- Ta5Sb (tantalum antimonide) (P2/m): DFT (PBEsol) D(E) averaged from about 0.4 eV below to about 0.4 eV above EF 0.698 states/eV per atom